Formula; Symmetry; Method; Calculated band gap [eV]
hexagonal Ga2TeS; P-6m2, No. 187; PBE+D3(BJ); 0.00